## amorphous InGaZnO4, O atom (bonded to 1 In and 2 Ga; 2.57 Å from the defect) at interstitial H (charge -1; as H on metal; nearest metals Zn at 1.7 Å, Ga at 1.7 Å, Zn at 2.7 Å, Ga at 3.2 Å and Ga at 3.2 Å)
r²SCAN results
remark: not checked against measurements; a learned potential made the glass; usually not the lowest form at this charge; without the cell's charged background, about 0.2 eV higher per unit of positive charge; with the core hole its sign may differ
initial-state O 1s binding-energy shift (relative to its element's mean in the defect-free film): -0.33 eV
initial-state O 1s binding-energy shift (relative to the same atom without the defect): -0.42 eV

## amorphous Ga2O3, O atom (bonded to 3 Ga; 3.50 Å from the defect) at an O vacancy holding one H (charge +1; as H on metal; the missing O was bonded to 4 Ga; nearest metals Ga at 1.8 Å, Ga at 2.1 Å, Ga at 2.2 Å, Ga at 2.3 Å and Ga at 3.4 Å)
r²SCAN results
remark: not checked against measurements; a learned potential made the glass; without the cell's charged background, about 0.2 eV higher per unit of positive charge; with the core hole its sign may differ
initial-state O 1s binding-energy shift (relative to its element's mean in the defect-free film): 0.04 eV
initial-state O 1s binding-energy shift (relative to the same atom without the defect): 0.13 eV

## amorphous indium gallium zinc oxide with an atomic ratio of In:Ga:Zn = 4:2:3, O atom (bonded to 1 In, 1 Ga and 1 Zn; 3.61 Å from the defect) at an O vacancy (charge 0; the missing O was bonded to 2 In and 1 Ga; nearest metals Ga at 1.6 Å, In at 1.8 Å, In at 1.9 Å, In at 3.1 Å and Ga at 3.3 Å)
r²SCAN results
remark: not checked against measurements; a learned potential made the glass; with the core hole its sign may differ
initial-state O 1s binding-energy shift (relative to its element's mean in the defect-free film): -0.39 eV
initial-state O 1s binding-energy shift (relative to the same atom without the defect): -0.09 eV